## (10-10) N2OTi6 surface (space group P-31m), 13.4 Å slab
DFT-PBEsol results
specific surface energy: 2.83 J/m2

## (001) Ag7Au3 surface (space group C2/m), 14.3 Å slab
DFT-PBEsol results
theoretical electronic band gap: 0.00 eV

## Ba2Br2CNP (space group Cm)
r²SCAN50 results
average volume per atom: 30.4 Å³ per atom

## In2O3 (space group C2/m), (001) surface, 13.2 Å film
DFT (LDA) results
IP: 6.75 eV
experiment: In2O3 (Ia-3): ionisation energy = 8.15 eV

## Ga2S3 (space group Cm), (010) surface, 7.3 Å film
SevenNet-l3i5+D3(BJ) (machine-learned potential) results
specific surface energy: 0.47 J/m2

## (11-20) CdCl6CrTl surface (space group P312), 6.5 Å slab
HSE12 results
IP: 8.23 eV

## Pd2AgSb (space group Fm-3m)
AM05 results
theoretical electronic band gap: 0.00 eV

## Mg2RhAu (space group P4/mmm), (110) surface, 9.1 Å film
DFT-HSE06 results
theoretical electronic band gap: 0.00 eV

## Fe4SeS5 (space group C2)
DFT-HSE06 results
remark: doubtful: it includes the strain energy of another functional's geometry
mixing enthalpy with respect to R-3c Fe2Se3 and R-3c Fe2S3: 9.893 meV atom⁻¹

## BaCa2LaNi (space group P4/mmm), neutral Ca-on-La antisite defect (CaLa), relative to the pure elements, supercell of 30 atoms
PET-OMAD-S (machine-learned potential) results
energy of formation: 0.10 eV

## UIrSi3 (space group I4mm), (100) surface, 4.1 Å film
PBEsol+D3(BJ) results
DOS within ~0.2 eV of E_F: 1.467 states/eV per atom
spin polarisation of the electronic states near the Fermi level: 71.11 %
highest spin magnetic moment among all atomic sites: 1.828 Bohr magnetons

## CaAgCuSi2 (space group I-4m2)
AM05 results
average volume per atom: 17.3 Å³ per atom

## CaY2Te3 (space group P-3m1), (11-20) surface, 10.9 Å film
DFT-r2SCAN results
DOS within ~0.2 eV of E_F: 0.545 states/eV per atom

## Cu2GeSe3TeZn (space group Amm2)
DFT-r2SCAN results
heat of formation: -0.37 eV atom⁻¹

## (110) AgAuMn surface (space group I4mm), 9.4 Å slab
DFT-HSE06 results
DOS within ~0.2 eV of E_F: 0.345 states/eV per atom
spin polarisation of the electronic states near the Fermi level: -15.94 %
highest spin magnetic moment among all atomic sites: 4.607 Bohr magnetons

## NiRe2O8 (nickel perrhenate) (space group P-3m1), nanosheet, 1 layer thick
vdW-DF2 results
remark: doubtful
m_e*: 4.18 m_e